{"formula": "copper (Cu)", "sg": "Fm-3m", "case": "(111) cleavage through a layer of substitutional Bi on Cu sites, 4.52 Bi per nm² or 1 per 4 primitive cells of the plane, neutral cell, cut between atomic planes 2.06 Å apart", "xc": "PBEsol on rescaled r2SCAN geometries", "remark": "the same calculation in r2SCAN missed its lab check; the guests by themselves already part the crystal", "change in the relaxed work of separation per Bi atom (its segregation energy from the crystal to the new surface, negative if it embrittles) [eV]": -3.08, "relative change in the relaxed work of separation (from the pure crystal's) [%]": -68.3}